Calculated properties

Within DFT (LDA), a 2D sheet of indium gallium selenide (InGaSe2) (remark: doubtful) is found to have an electron affinity of 4.59 eV.
A 2D sheet of Sb2STe2 (biaxial in-plane strain ε = +1.5%) was studied in DFT-PBEsol (remark: doubtful), where its electron affinity equals 4.21 eV.
Within HSE06@PBE, a sheet of WSeTe (+2.4% biaxial strain in its plane) is found to have an electron affinity of 3.63 eV.
A 2D sheet of TiPt2S2Se4 (uniaxially strained by -2% along a shortest lattice vector) was studied in DFT (LDA) (remark: doubtful), where its electron affinity equals 5.19 eV.
Within WC, a 2D sheet of arsenic triiodide (AsI3) (biaxial in-plane strain ε = +2%) is found to have an electron affinity of 4.01 eV.
Within DFT-PBE, a sheet of NiSbS3 is found to have an electron affinity of 4.78 eV.
Within DFT-PBE, a 2D sheet of Tl2Ga2S3Te (remark: doubtful) is found to have an electron affinity of 5.07 eV.
A 2D sheet of germanium selenide (GeSe) (biaxial in-plane strain ε = +6%) was studied in HSE06@PBE, where its electron affinity equals 3.60 eV.
Within r²SCAN+rVV10, a 2D sheet of boron arsenide (BAs) is found to have an electron affinity of 4.12 eV.
A sheet of GeSb2S4 was studied in PBE0@PBE (remark: doubtful), where its electron affinity equals 5.53 eV.
A sheet of ScSbSeTe2 (-1.2% biaxial strain in its plane) was studied in revTPSS (remark: doubtful), where its electron affinity equals 4.76 eV.
A 2D sheet of gallium selenide (GaSe) was studied in PBE0@PBE, where its electron affinity equals 3.04 eV.
Within DFT-PBEsol, a 2D sheet of hafnium titanium sulfide (Hf2TiS6) (biaxial in-plane strain ε = -0.5%) is found to have an electron affinity of 5.59 eV.
A 2D sheet of BiSbS3 (biaxial in-plane strain ε = +1.6%) was studied in HSE06@PBE (remark: doubtful), where its electron affinity equals 5.38 eV.
A 2D sheet of SnGeSe2 was studied in RPBE (remark: doubtful), where its electron affinity equals 3.61 eV.
A 2D sheet of ScSbSe2Te (biaxial in-plane strain ε = +1%) was studied in DFT (LDA) (remark: doubtful), where its electron affinity equals 4.32 eV.